DFT results

Formula & System & Functional & Remark & Result \\
\hline
F-covered diamond(100) at 23.7 F atoms/nm², starting from the clean (2×1) symmetric-dimer surface & 1.01 nm² cell & r2SCAN+rVV10 & a rebuilt layer, which a real surface needn't reach; from a provisional projection; r2SCAN+rVV10's magnetism here may be an artefact & mean ICOHP of the intact back bonds to C before the modification (surface C bonded to 1 F of the added atoms) -11.85 eV; mean ICOHP of the intact back bonds to C after the modification (surface C bonded to 1 F of the added atoms) -10.33 eV \\
4H-SiC(0001), with one H on each top Si atom, after adsorbing 3.1 HCl per nm² & 0.98 nm² cell & r2SCAN+rVV10 & a rebuilt layer, which a real surface needn't reach; from a provisional projection; on the hexagonally stacked one of this polytype's two terraces & mean ICOHP of the intact back bonds to C before the modification (lifted surface Si bonded to 1 Cl and 1 H of the added atoms) -7.02 eV; mean ICOHP of the intact back bonds to C after the modification (lifted surface Si bonded to 1 Cl and 1 H of the added atoms) -6.47 eV \\